MgScAuPt in P4mm, on the lattice of MgScIrPt
functional: DFT (PBEsol)
calculated band gap: 0.00 eV

magnesium yttrium platinum silicide (MgYPt2Si2) in P-3m1, No. 164
functional: DFT (PBEsol)
basal-plane ρλ: 10.12 10⁻¹⁶ Ω m²
out-of-plane (c-axis) ρλ product: 19.25 10⁻¹⁶ Ω m²
VRH Poisson's ratio: 0.316
speed of sound (longitudinal, polycrystalline): 4.796 km s⁻¹
aggregate shear-wave velocity VS: 2.486 km s⁻¹
θD from the mean sound velocity: 321.5 K

Ag2MgSiTe4 in I-4, No. 82
functional: DFT (r2SCAN)
E_f: -0.34 eV/atom

GeAlGaO4 in Cc, No. 9
functional: DFT (r2SCAN)
remark: doubtful
electron effective mass: 1.01 m_e

manganese platinum nickel nitride (MnPtNi2N) in P4/mmm, No. 123
functional: DFT (PBEsol)
DOS within ~0.4 eV of EF: 1.000 states/eV per atom
Voigt–Reuss–Hill shear modulus: 87.92 GPa
VRH-averaged elastic modulus E: 235.2 GPa
C11: 390.1 GPa
C12: 181.1 GPa
C13: 159.3 GPa

W2IrPt in P4/mmm
functional: DFT (LDA)
remark: doubtful
DOS within ~0.2 eV of EF: 0.515 states/eV per atom
average band velocity magnitude at EF: 5.337 10⁵ m/s

Rb2GeCl2Br4 in C2/m, No. 12
functional: DFT (PBEsol)
remark: doubtful
mh* (harmonic average over directions): 0.990 m_e

GaAl3InCuO8 in R3m, No. 160, -1% biaxial strain in the (0001) plane
functional: mBEEF
calculated band gap: 0.26 eV